First-principles data

| Crystal | Space group | Method | Volume [Å³ per atom] |
|---|---|---|---|
| LaHfTa3O11 | C2 | r2SCAN | 13.3 |